{"compound": "CuAgGaAlO₄", "space_group": "I4̄", "method": "PBEsol+U", "remark": "doubtful: the cell and its end members may not have kept one structure", "energy of mixing from Ag2GaAlO4 and Cu2GaAlO4 in the I-4 structure [meV/atom]": 19.60}